| Formula | Symmetry | Case | Theory | Remark | Result | observed |
|---|---|---|---|---|---|---|
| Pd8SbSe2 (100) | C2/m, #12 | 13.9 Å thick | DFT (PBEsol) | - | average DOS within approximately ±0.2 eV of the Fermi level 0.467 states/eV per atom | - |
| Ba3Sr3AgZn2 | P31m | In substituting for Zn, 1 in 6 | AM05 | - | average DOS within approximately ±0.4 eV of the Fermi level 1.084 states/eV per atom | - |
| CaSn2S4 | Ama2, #40 | Bi incorporated on the Sn sublattice (Bi_Sn) (4-fold site), 12.5% Bi-doped | r2SCAN meta-GGA | - | cell parameter a 9.665 angstrom; b 10.37 angstrom; lattice constant c 7.428 angstrom; doped-site bond distance d_avg, averaged over the 4 nearest neighbours 2.682 angstrom; relative change in volume per atom 4.257 % | - |
| SnGeIn4Te8 | C2/m, #12 | 2D form, thickness 1 layer | optB88-vdW | doubtful: it includes the strain energy of another functional's geometry | formation energy per atom -0.18 eV per atom | - |
| CrSi (101) | P4/nmm, #129 | 10.3 Å thick | r2SCAN meta-GGA | - | work function φ 4.83 eV | CrSi (P213): work function 3.47 eV (298 K) |
| ScIrGa (100) | Pnma, #62 | 9.5 Å thick | PET-MAD-S 1.6 (machine-learned potential) | - | specific surface energy 1.69 J m-2 | - |
| TiRhAs | - | slab cut parallel to the (110) plane, slab thickness of about 8 Å, indexed in the ordered cell, As atoms nearest the surface replaced with Sb | HSE06 hybrid DFT | - | ionisation energy 4.42 eV | - |
| NbW4S5Se5 | Cm | sheet, 1 layer | rev-vdW-DF2 | doubtful: it includes the strain energy of another functional's geometry | formation energy per atom -0.74 eV per atom | - |
| orthorhombic SrSnO3 | Pnma, #62 | - | r2SCAN meta-GGA | - | cell parameter a 5.730 angstrom; b 8.087 angstrom; lattice constant c 5.721 angstrom | a = 4.033 Å (perovskite, on the paper's own axes) |
| Ba2NiO4 (001) | I4/mmm, #139 | 12.9 Å thick | HSE06 hybrid DFT | doubtful: it includes the strain energy of another functional's geometry | specific surface energy 0.29 J m-2 | - |
| MgCd3Hg3S7 | P1, #1 | Ga incorporated on the Hg sublattice (Ga_Hg) (site 1 of 3), on 1 of 6 sublattice sites | DFT-LDA | doubtful: it includes the strain energy of another functional's geometry | substitution energy -0.37 eV | - |
| TiGe | - | slab cut parallel to the (001) plane, thickness ≈ 9 Å, Hf substituted for the outermost Ti | LDA (VWN) | - | average DOS within approximately ±0.2 eV of the Fermi level 0.401 states/eV per atom | - |
| thortveitite-type Co2P2O7 (110) | - | 10.0 Å thick | r2SCAN meta-GGA | - | maximum spin magnetic moment on a single atom 2.683 μB | - |
| CaCdV2O7 | C2, #5 | - | DFT-LDA | doubtful | direction-averaged hole mass mh (harmonic mean) 3.155 m_0 | - |
| La5Pt2 | C2/c, #15 | - | r2SCAN meta-GGA | - | formation energy per atom -0.81 eV per atom | - |
| D019 WCo3 | P6_3/mmc, #194 | Sn incorporated on the W sublattice (Sn_W), on 1 of 6 sublattice sites | r2SCAN meta-GGA | doubtful | total spin magnetic moment of the cell 8.247 μB; maximum spin magnetic moment on a single atom 0.630 μB | - |
| ZrPdGe | P2_1/m, #11 | neutral Pd-on-Zr antisite defect (Pd_Zr) (next to 5 Ge, 6 Pd and 4 Zr), 36-atom simulation cell | DFT (PBEsol) | - | average DOS within approximately ±0.4 eV of the Fermi level 0.395 states/eV per atom | - |
| ordered NaBr0.2I0.8 | I4/mmm, #139 | Te incorporated on the I sublattice (Te_I) (site 2 of 2), on 1 of 12 sublattice sites | r2SCAN meta-GGA | - | calculated widest DOS gap near the Fermi level EF 2.937 eV; calculated E_LUMO − E_HOMO 0.547 eV | - |
| TbNi2Si2 | I4/mmm, #139 | - | r2SCAN meta-GGA | - | average DOS within approximately ±0.2 eV of the Fermi level 1.554 states/eV per atom; spin polarization near the Fermi level -66.98 %; maximum spin magnetic moment on a single atom 5.935 μB | - |
| NiCu2In | P4/mmm, #123 | neutral Ni-on-Cu antisite defect (Ni_Cu), 32-atom simulation cell | HSE03 | - | average DOS within approximately ±0.4 eV of the Fermi level 0.359 states/eV per atom | - |
| Li3VOF5 | P1 | neutral Li vacancy (site 2 of 3), 30-atom cell | DFT (PBEsol) | - | total spin magnetic moment of the cell 2 μB; maximum spin magnetic moment on a single atom 0.541 μB | - |
| Mg2Pt9Ga | P4/mmm, #123 | neutral Pt vacancy (V_Pt) (site 2 of 4), 24-atom simulation cell | OFR2 | - | average DOS within approximately ±0.4 eV of the Fermi level 0.693 states/eV per atom | - |
| Co23B6 | Fm-3m, #225 | As incorporated on the Co sublattice (As_Co) (next to 3 B), on 1 of 23 sublattice sites | r2SCAN meta-GGA | - | substitution energy 1.76 eV | - |
| MgAgBi (110) | F-43m, #216 | 16.4 Å thick | HSE06 hybrid DFT | - | work function φ 4.16 eV | - |